Task: estimate the LAK ΔSCF on r2SCAN geometries result for an O atom (neighbours Ga at 1.86 Å (which has 4 O), Zn at 1.95 Å (4 O), In at 2.04 Å (5 O); 2.72 Å from the defect) at interstitial H (charge -1; as H on metal; nearest metals Ga at 1.7 Å, Zn at 1.7 Å, Zn at 3.4 Å, In at 3.6 Å and Zn at 3.6 Å) in low-density non-crystalline InGaZnO$_4$ (mass density 4.75 g/cm³) (remark: not checked against measurements; a learned potential made the glass; usually not the lowest form at this charge; without the cell's charged background, about 0.2 eV higher per unit of positive charge).
Answer: O 1s XPS binding energy shift vs. the mean over O atoms in the defect-free film -0.69 eV